chromium diselenide (CrSe2), 2D sheet
functional: LDA
remark: not the ground state; without LO-TO splitting
top optical phonon: 282 cm⁻¹

La2P4O8BrCl (I4/mmm)
functional: MACE-MPA-0 (machine-learned potential)
remark: without LO-TO splitting
top optical phonon: 547 cm⁻¹

Cu6ZnO8 (Fm-3m)
functional: SevenNet-l3i5 (machine-learned potential)
remark: without LO-TO splitting
top optical phonon: 544 cm⁻¹

CsRbCu2H4 (F-43m)
functional: PET-OMat-S (machine-learned potential)
remark: without LO-TO splitting
top optical phonon: 1464 cm⁻¹

C10H2CuF12O4 (P-1), at 4 GPa
functional: r2SCAN+D3(BJ)
remark: without LO-TO splitting
top optical phonon: 3328 cm⁻¹

Nb5Mn4Ni (P4/mmm)
functional: PET-OMat-S (machine-learned potential)
remark: without LO-TO splitting
top optical phonon: 281 cm⁻¹

Ta3Nb2Ni (Cmmm)
functional: MACE-MPA-0 (machine-learned potential)
remark: without LO-TO splitting
top optical phonon: 189 cm⁻¹

ScAgGe2 (P4/nmm)
functional: HSE06
remark: without LO-TO splitting
top optical phonon: 234 cm⁻¹

PdPtLiZn (I4/mmm)
functional: PET-OMAD-S (machine-learned potential)
remark: without LO-TO splitting
top optical phonon: 451 cm⁻¹

VFePdNi (P2/m)
functional: GGA-PBEsol
remark: without LO-TO splitting
top optical phonon: 292 cm⁻¹

CaCoRuGe2 (I-4m2)
functional: MACE-MPA-0 (machine-learned potential)
remark: without LO-TO splitting
top optical phonon: 259 cm⁻¹

PbSnGePAs (P1)
functional: LDA
remark: without LO-TO splitting
top optical phonon: 304 cm⁻¹